A phosphorus-for-carbon substitution next to a vacancy on the carbon sublattice in 4H-silicon carbide (first defect on the hexagonal (h) and second on the cubic (k) C site, net magnetic moment 0 μB when the charge is +1 and 1 μB when it is 0) was studied in hybrid DFT (HSE06) (remark: one charge is never the lowest (negative U); such energies were too low in their lab check), where its E<sub>em</sub>^vert (e⁻ capture, initial q = +1) equals 0.34 eV, its vertical absorption energy for exciting an electron from the defect at charge 0 to the conduction band equals 1.50 eV, its vertical emission energy for recombination of a valence band hole with the defect in charge state 0 equals 1.64 eV and its Franck-Condon photoionization energy for hole release from charge +1 equals 2.80 eV.

Within DFT (r2SCAN), B on Si's site next to Pt on Si's site in diamond cubic Si in Fd-3m (net spin 0 μB at charge +1 and 1 μB at charge 0) (remark: such energies were too low in their lab check) is found to have an E<sub>em</sub>^vert (e⁻ capture, initial q = +1) of 0.55 eV, a vertical absorption energy for exciting an electron from the defect at charge 0 to the conduction band of 0.68 eV, a vertical emission energy for recombination of a valence band hole with the defect in charge state 0 of 0.09 eV and a Franck-Condon photoionization energy for hole release from charge +1 of 0.22 eV.